First-principles data

We ran DFT-PBEsol on the (100) surface of MgPb [Pmma] (16.0 Å film) (remark: doubtful: the cells may differ in a second way, such as a distortion that only some of them made, so their differences needn't come from the stated change) and found that its D(E) averaged from about 0.2 eV below to about 0.2 eV above EF is 0.400 states/eV per atom. We ran MACE-MPA-0 (machine-learned potential) on LiMg2Ag3 [P-3m1] and found that its formation energy per atom is -0.25 eV atom⁻¹. When MnP-type NiGe is calculated with DFT (LDA), the D(E) averaged from about 0.2 eV below to about 0.2 eV above EF is 0.295 states/eV per atom. We ran DFT-PBE on Ge3C [R3m] and found that its D(E) averaged from about 0.4 eV below to about 0.4 eV above EF is 0.157 states/eV per atom. We ran DFT (r2SCAN) on Nb4TaC3N2 [Amm2] and found that its D(E) averaged from about 0.4 eV below to about 0.4 eV above EF is 0.557 states/eV per atom. When the (100) Si2CGe surface [Pmn21] (slab thickness = 10.1 Å) is calculated with revPBE, the E_vac − E_CBM is 4.38 eV. We ran DFT-PBEsol on MgCd2Zn3O6 [R3] and found that its hole effective mass (harmonic mean over directions) is 0.404 m₀ and its enthalpy of mixing ΔH_mix from the P3m1 end members MgZnO2 and CdZnO2 is -3.100 meV per atom. When the neutral In vacancy in InAlSe3 [R3c] (30 atoms per supercell, pure elements as reference) is calculated with PW91 (remark: doubtful: it includes the strain energy of another functional's geometry), the formation enthalpy is 3.64 eV. When NiAl [R-3m] (biaxially strained by +1.6% in the (0001) plane ({111} in cubic notation)) is calculated with DFT-PBE, the D(E) averaged from about 0.4 eV below to about 0.4 eV above EF is 0.501 states/eV per atom. We ran DFT-PBEsol on the (11-20) TaMoCN surface [P3m1] (slab thickness = 8.7 Å) and found that its D(E) averaged from about 0.2 eV below to about 0.2 eV above EF is 0.371 states/eV per atom. We ran LDA+SOC on zinc-blende SnGe and found that its calculated band gap is 0.00 eV. When Tl2In2IClBr2 [P4mm] is calculated with DFT (LDA), the enthalpy of mixing ΔH_mix from the P4mm end members TlInClBr and TlInIBr is 16.55 meV per atom. We ran DFT (LDA) on GeSb2Te4 [R3m] and found that its calculated band gap is 0.15 eV. When a neutral Cd antisite on the Zn site in CdZnS2 [P-4m2] (32 atoms per supercell, pure elements as reference) is calculated with DFT (r2SCAN), the formation enthalpy is 0.37 eV. When the (010) Ta2O5 surface [Pmmn] (slab thickness = 6.5 Å) is calculated with HSE06@PBE, the calculated band gap is 3.79 eV. Measurements on bulk Ta2O5 (phase not stated) find a band gap of 4.0 eV (approximate). When the (001) WMo2 surface [Fmmm] (slab thickness = 6.7 Å) is calculated with DFT-PBE, the E_surf is 2.94 J m⁻². When Ca4Zr4S7O5 [P1] is calculated with DFT-PBEsol (remark: doubtful: it includes the strain energy of another functional's geometry), the formation energy per atom is -2.36 eV atom⁻¹. We ran PET-OMAD-S+D3(BJ) (machine-learned potential) on Mg3Cd5S8 [Pm] and found that its V/N is 23.2 Å^3/atom. When Sn2Pb2Si4C5Ge3 [Pm] is calculated with optB86b-vdW (remark: doubtful: it includes the strain energy of another functional's geometry), the formation energy per atom is 0.59 eV atom⁻¹. When the (0001) LiFe6Ge4 surface [R-3m] (slab thickness = 19.2 Å) is calculated with DFT-PBEsol (remark: doubtful), the D(E) averaged from about 0.2 eV below to about 0.2 eV above EF is 0.816 states/eV per atom and the DOS spin polarization near EF is -37.23 %. When Ga2SeS [P3m1] is calculated with hybrid DFT (HSE06), the calculated smallest direct gap is 2.042 eV. We ran PW91 on the (110) zinc-blende SiGe surface [F-43m] (9.9-Å-thick slab passivated with hydrogen) and found that its ionization potential (IP) is 4.49 eV. When the (111) Ru surface [Fm-3m] (slab thickness = 10.9 Å) is calculated with MACE-MPA-0 (machine-learned potential), the E_surf is 2.32 J m⁻². We ran SCAN on a Br dopant on a S site (next to 1 Cd and 3 Mg) in MgCdS2 [R3m] (1 of 14 replaced) (remark: doubtful: it includes the strain energy of another functional's geometry) and found that its substitutional energy is 1.67 eV.